At the r2SCAN level, Y4N2STe2 [C2/m, no. 12] shows a calculated VBM–CBM gap of 1.17 eV.
At the r2SCAN level, a neutral Li vacancy (site 1 of 4) in Li4CuCl5 [R3m] (40-atom cell) (remark: doubtful: the moment doesn't fit the electron count, so bands are partly filled on this k-mesh) shows a total spin magnetic moment of the cell of 0.781 Bohr magnetons and a largest local magnetic moment (spin contribution) of 0.169 Bohr magnetons.
At the HSE06 level, the point defect Se(Te) in CsTe [Pbam, no. 55] (site fraction 1/16) shows a substitution energy of -0.07 eV.
At the PET-OMAD-S (machine-learned potential) level, the neutral point defect Pt(Sn) in NbPt6Sn [P4/mmm, no. 123] (32-atom supercell, elemental reference states) shows an E_f of 0.74 eV.
According to HSE06, the neutral point defect V(N) in Hf6N2O [P-31m, no. 162] (27-atom supercell, elemental reference states) (remark: doubtful: it includes the strain energy of another functional's geometry) has an E_f of 3.08 eV.
At the N12 level, a slab cut parallel to the (100) plane of CsK2Au2 (slab thickness of about 10 Å, surface indexed in the ordered cell) shows a density of states N(E) averaged over approximately E_F ± 0.2 eV of 0.489 states/eV per atom.
At the HSE06 level, Ge2STe [P21/m] shows a length of lattice vector a of 5.979 angstrom, a lattice constant b of 4.017 angstrom, a c-axis length of 8.353 angstrom, a density ρ of 5.105 g cm⁻³, a ⟨d_NN⟩ of 2.579 angstrom and a β angle of the conventional unit cell of 98.59 deg.
At the HSE06+D3(BJ) level, a 2D form of TaW2S3Se3 [Cm, no. 8] (layer count 1) shows a density of states N(E) averaged over approximately E_F ± 0.2 eV of 0.238 states/eV per atom.